FeCo3Ni3 (P6_3/m), (0001) plane strained biaxially by -1.2% by DFT-r2SCAN → total magnetic moment per atom 1.44 Bohr magnetons per atom